BEEF-vdW on rev-vdW-DF2 geometries predicts that an ordered monolayer of the phosphonic acid C2H7O3P (R-PO(OH)2 → RPO3H* + ½ H2, R = ethyl) on clean copper (111) surface (remark: this kind of calculation missed its lab check) has a packing density with the lowest energy per molecule (out of 3.64, 4.55 and 5.21) of 4.55 molecules/nm².